Task: estimate the r2SCAN result for AuSnSb in #198.
Answer: electronic DOS in a window of about ±0.4 eV centered on the Fermi energy 0.378 states/eV per atom

Q: What does HSE06 give for As substituting for Mn in MnAl6 in Cmcm (1 in 4)?
A: The electronic DOS in a window of about ±0.4 eV centered on the Fermi energy is 0.319 states/eV per atom.

Task: estimate the HSE06 result for Ag5Al in #123.
Answer: electronic DOS in a window of about ±0.4 eV centered on the Fermi energy 0.243 states/eV per atom

Task: estimate the r2SCAN+D3(BJ)-ATM result for a neutral Cu vacancy in ScCu2O4 in I41/a (28-atom cell).
Answer: electronic DOS in a window of about ±0.4 eV centered on the Fermi energy 0.207 states/eV per atom, spin polarization P close to the Fermi level 29.63 %, total spin moment ms of the cell 0.901 Bohr magnetons and largest atomic spin magnetic moment 0.335 Bohr magnetons

Q: What does N12 give for ScPt4Al3 in R-3m?
A: The electronic DOS in a window of about ±0.4 eV centered on the Fermi energy is 0.353 states/eV per atom.

Q: What does r2SCAN give for Si substituting for Ga in La3Ga in P63/mmc (1 in 6)?
A: The electronic DOS in a window of about ±0.4 eV centered on the Fermi energy is 0.972 states/eV per atom.

Task: estimate the LDA result for WMoTe4 in #31.
Answer: electronic DOS in a window of about ±0.4 eV centered on the Fermi energy 0.322 states/eV per atom

Q: What does r2SCAN give for Ti substituting for Ta in D022 TaPd3 in I4/mmm (1 in 9)?
A: The electronic DOS in a window of about ±0.4 eV centered on the Fermi energy is 0.374 states/eV per atom.

Q: What does optPBE-vdW give for Si replacing Al (6-fold site) in Ba7Al13 in #164 (1 in 26)?
A: The electronic DOS in a window of about ±0.4 eV centered on the Fermi energy is 0.461 states/eV per atom.

Q: What does r2SCAN give for La replacing Ca in CaRhAl5 in #123 (1 in 4)?
A: The electronic DOS in a window of about ±0.4 eV centered on the Fermi energy is 0.300 states/eV per atom.

Task: estimate the HISS result for Pd substituting for Au (site 3 of 3) in La2Au4CuGa3 in P-4m2 (25% Pd).
Answer: electronic DOS in a window of about ±0.4 eV centered on the Fermi energy 0.441 states/eV per atom

Q: What does HSE06 give for Y replacing Ba in cubic perovskite BaNbO3 (1 in 8) (remark: doubtful)?
A: The electronic DOS in a window of about ±0.4 eV centered on the Fermi energy is 0.247 states/eV per atom.

Q: What does r2SCAN give for Mn substituting for Mg (4-fold site) in Mg9Si5 in P63/m (1 in 18)?
A: The electronic DOS in a window of about ±0.4 eV centered on the Fermi energy is 0.107 states/eV per atom, the spin polarization P close to the Fermi level is -28.44 %, the total spin moment ms of the cell is 4.921 Bohr magnetons and the largest atomic spin magnetic moment is 4.088 Bohr magnetons.

Task: estimate the LDA result for In replacing Ni in B2 nickel monoaluminide (1 in 16).
Answer: electronic DOS in a window of about ±0.4 eV centered on the Fermi energy 0.386 states/eV per atom

Q: What does PBEsol give for Pd5CuIn2 in #55?
A: The electronic DOS in a window of about ±0.4 eV centered on the Fermi energy is 0.435 states/eV per atom.

Q: What does PBEsol give for Sc replacing Y (12-fold site) in Y4CuIn in #11 (1 in 16)?
A: The electronic DOS in a window of about ±0.4 eV centered on the Fermi energy is 1.044 states/eV per atom.

Task: estimate the HSEsol result for Te replacing P in Ti2PBi in #194 (1 in 8).
Answer: electronic DOS in a window of about ±0.4 eV centered on the Fermi energy 0.346 states/eV per atom

Task: estimate the HSE12s result for Zr replacing Hf in hafnium diantimonide in #140 (1 in 8).
Answer: electronic DOS in a window of about ±0.4 eV centered on the Fermi energy 0.235 states/eV per atom

Task: estimate the LDA result for neutral antisite Ge on the Se sublattice (site 5 of 5) in Sn3Ge2Se10 in #164 (45-atom cell).
Answer: electronic DOS in a window of about ±0.4 eV centered on the Fermi energy 0.315 states/eV per atom

Q: What does r2SCAN give for Sb replacing Ti in C15 TiCo2 (1 in 16)?
A: The electronic DOS in a window of about ±0.4 eV centered on the Fermi energy is 1.022 states/eV per atom and the spin polarization P close to the Fermi level is -32.19 %.

Q: What does r2SCAN give for Zr substituting for Hf in Hf2AlGe4 in P-4m2 (1 in 8)?
A: The electronic DOS in a window of about ±0.4 eV centered on the Fermi energy is 0.258 states/eV per atom.

Task: estimate the HSE03 result for Au replacing Rh (next to 2 Cu, 6 Mg and 6 Rh) in Mg5Rh6Cu in #12 (1 in 12).
Answer: electronic DOS in a window of about ±0.4 eV centered on the Fermi energy 0.465 states/eV per atom

Task: estimate the r2SCAN+D3(BJ) result for Zn replacing vanadium in pyrochlore Y2V2O7 (1 in 8).
Answer: electronic DOS in a window of about ±0.4 eV centered on the Fermi energy 0.192 states/eV per atom, spin polarization P close to the Fermi level 99.88 %, total spin moment ms of the cell 5 Bohr magnetons and largest atomic spin magnetic moment 0.811 Bohr magnetons

Q: What does r2SCAN give for neutral antisite Ni on the As sublattice in CoNiAs in #62 (24-atom cell)?
A: The electronic DOS in a window of about ±0.4 eV centered on the Fermi energy is 0.628 states/eV per atom, the spin polarization P close to the Fermi level is -30.83 %, the total spin moment ms of the cell is 5.028 Bohr magnetons and the largest atomic spin magnetic moment is 1.160 Bohr magnetons.

Task: estimate the OFR2 result for Al replacing Ga (site 2 of 3) in Sr2PdZn3Ga4 in #21 (1 in 12).
Answer: electronic DOS in a window of about ±0.4 eV centered on the Fermi energy 0.419 states/eV per atom

Task: estimate the PBEsol result for In replacing Al in Sr2Pd4Zn3Al in #115 (1 in 4).
Answer: electronic DOS in a window of about ±0.4 eV centered on the Fermi energy 0.398 states/eV per atom

Task: estimate the PBEsol result for Hf replacing Ba (next to 2 Ag and 10 Ga) in Ba2AgGa3 in #69 (1 in 8).
Answer: electronic DOS in a window of about ±0.4 eV centered on the Fermi energy 0.520 states/eV per atom

Task: estimate the r2SCAN result for Bi replacing Ge in Fe2Pt5Ge in #55 (1 in 4).
Answer: electronic DOS in a window of about ±0.4 eV centered on the Fermi energy 0.767 states/eV per atom, total spin moment ms of the cell 0.002 Bohr magnetons and largest atomic spin magnetic moment 3.385 Bohr magnetons

Task: estimate the rMS-RPBEl result for CaMg5InGa in C2/c.
Answer: electronic DOS in a window of about ±0.4 eV centered on the Fermi energy 0.349 states/eV per atom

Task: estimate the HSE06 result for Ni replacing Pd (site 3 of 3) in Pt3Pd5 in #166 (1 in 20) (remark: doubtful: the cells may be in different spin or electronic states, so their differences needn't come from the stated change).
Answer: electronic DOS in a window of about ±0.4 eV centered on the Fermi energy 0.583 states/eV per atom

Task: estimate the r2SCAN+SOC result for Y2HfN3 in #139.
Answer: electronic DOS in a window of about ±0.4 eV centered on the Fermi energy 0.175 states/eV per atom

Q: What does optB88-vdW give for neutral antisite Li on the Ru sublattice in LiSr2RuO6 in #225 (40-atom cell)?
A: The electronic DOS in a window of about ±0.4 eV centered on the Fermi energy is 0.665 states/eV per atom.